Calculated properties

[optB88-vdW] Sc4ZrAg (P4/mmm): density of states within about 0.2 eV of the Fermi level = 1.554 states/eV per atom
[optB88-vdW] TaSe2 (No. 160), under 6 GPa: density of states within about 0.2 eV of the Fermi level = 0.827 states/eV per atom, mean Fermi velocity = 2.726 10⁵ m/s
[hybrid DFT (HSE06)] V5RuGe2 (No. 115): density of states within about 0.2 eV of the Fermi level = 0.384 states/eV per atom, shear modulus (Hill average) = 121.9 GPa, Young's modulus (Hill average) = 310.6 GPa, elastic constant C11 = 409.8 GPa, elastic constant C12 = 146.9 GPa, elastic constant C13 = 119.8 GPa
[hybrid DFT (HSE06)] Pd4Au2Ag3 (No. 12) (remark: doubtful): density of states within about 0.2 eV of the Fermi level = 0.207 states/eV per atom
[TM] Al5Sb4As (R-3m): density of states within about 0.2 eV of the Fermi level = 0.422 states/eV per atom
[SCAN] HfIrCuIn (F-43m): density of states within about 0.2 eV of the Fermi level = 0.559 states/eV per atom, mean Fermi velocity = 4.714 10⁵ m/s
[AM05] Cu2NiSn (No. 123): density of states within about 0.2 eV of the Fermi level = 0.440 states/eV per atom, mean Fermi velocity = 7.093 10⁵ m/s
[DFT-PBEsol] Mo4Ru5Al (P4/mmm): density of states within about 0.2 eV of the Fermi level = 0.960 states/eV per atom
[DFT (LDA)] TiTaIrNi5 (Pmm2), -1.5% biaxial strain in the (010) plane, other dimensions held (remark: doubtful: the average over energy may be far from the value at the Fermi level itself, and can even change the other way): density of states within about 0.2 eV of the Fermi level = 0.365 states/eV per atom
[BEEF-vdW] La4PTe2O (P2/m): density of states within about 0.2 eV of the Fermi level = 0.497 states/eV per atom
[MS2] NiAgGa4 (No. 123): density of states within about 0.2 eV of the Fermi level = 0.354 states/eV per atom
[WC] Cr3Pt (No. 221): density of states within about 0.2 eV of the Fermi level = 1.188 states/eV per atom, mean Fermi velocity = 3.923 10⁵ m/s
[mBEEF] Sn3S (No. 182) (remark: doubtful): density of states within about 0.2 eV of the Fermi level = 0.443 states/eV per atom
[DFT (r2SCAN)] Ca2Mg5Si3 (P4mm), on the lattice of Sr2Mg5Si3: density of states within about 0.2 eV of the Fermi level = 0.223 states/eV per atom
[hybrid DFT (HSE06)] L12 ErPt3 (remark: doubtful): density of states within about 0.2 eV of the Fermi level = 0.482 states/eV per atom
[r2SCAN+rVV10] α-As, uniaxial strain ∥ [11-20]: +4.5%, transverse dimensions constant (remark: doubtful: the k-mesh, or the interpolation on it, may be too coarse): density of states within about 0.2 eV of the Fermi level = 0.086 states/eV per atom
[WC] Sc2CoAs (No. 38), (010)-plane biaxial strain: +1.2%: density of states within about 0.2 eV of the Fermi level = 0.653 states/eV per atom, mean Fermi velocity = 1.989 10⁵ m/s
[DFT (r2SCAN)] BaNdMn2O6 (No. 123): density of states within about 0.2 eV of the Fermi level = 0.102 states/eV per atom, spin polarisation near the Fermi level = 100 %, largest spin moment on one atom = 3.302 μB
[mBEEF] TiNi2Au (P4/mmm): density of states within about 0.2 eV of the Fermi level = 1.237 states/eV per atom, mean Fermi velocity = 1.866 10⁵ m/s
[DFT (r2SCAN)] Sr2FeTaO6 (P4/mmm): density of states within about 0.2 eV of the Fermi level = 0.144 states/eV per atom, spin polarisation near the Fermi level = -67.52 %, largest spin moment on one atom = 3.995 μB
[DFT-PBEsol] ZrTiCu (No. 65): density of states within about 0.2 eV of the Fermi level = 0.640 states/eV per atom, shear modulus (Hill average) = 51.80 GPa, Young's modulus (Hill average) = 136.5 GPa, Poisson's ratio (Hill average) = 0.318, longitudinal speed of sound in a polycrystal = 5.391 km/s, transverse speed of sound in a polycrystal = 2.788 km/s
[DFT-PBEsol] La6InPb2 (No. 189): density of states within about 0.2 eV of the Fermi level = 1.353 states/eV per atom, shear modulus (Hill average) = 13.26 GPa, Young's modulus (Hill average) = 36.30 GPa, elastic constant C11 = 71.08 GPa, elastic constant C12 = 41.72 GPa, elastic constant C13 = 38.79 GPa
[SCAN] V6CoPd (Pm-3): density of states within about 0.2 eV of the Fermi level = 1.265 states/eV per atom
[DFT (LDA)] ZrCoNi2Al4 (P4/mmm): density of states within about 0.2 eV of the Fermi level = 0.544 states/eV per atom
[DFT (LDA)] MnV2B4 (No. 71), lattice fixed to that of MnFe2B4: density of states within about 0.2 eV of the Fermi level = 0.424 states/eV per atom, spin polarisation near the Fermi level = 1.66 %, largest spin moment on one atom = 1.016 μB, magnetocrystalline anisotropy (positive for an easy axis) = 0.006 meV/atom, magnetocrystalline anisotropy per volume (positive for an easy axis) = 0.132 MJ/m³, orbital moment of the most magnetic element = -0.015 μB
[v2-sregTM] HfCuZn (No. 189): density of states within about 0.2 eV of the Fermi level = 0.628 states/eV per atom
[LDA (VWN)] ScNi2 (Fd-3m): density of states within about 0.2 eV of the Fermi level = 0.726 states/eV per atom
[DFT (r2SCAN)] TiMoMn4 (No. 216) (remark: doubtful: the average over energy may be far from the value at the Fermi level itself, and can even change the other way): density of states within about 0.2 eV of the Fermi level = 1.456 states/eV per atom
[HSE12s] Pb (No. 139): density of states within about 0.2 eV of the Fermi level = 0.478 states/eV per atom, mean Fermi velocity = 15.96 10⁵ m/s
[DFT (r2SCAN)] Au4Cu3Zn (I4/mmm): density of states within about 0.2 eV of the Fermi level = 0.287 states/eV per atom
[DFT (r2SCAN)] Ni2AuIn (No. 123), (100)-plane biaxial strain: +1.5%: density of states within about 0.2 eV of the Fermi level = 0.318 states/eV per atom, mean Fermi velocity = 3.771 10⁵ m/s, energy relative to the unstrained cell = 3.965 meV/atom, mean in-plane stress, positive in tension = 3.045 GPa
[DFT (r2SCAN)] ScNiGa (P-62m): density of states within about 0.2 eV of the Fermi level = 0.693 states/eV per atom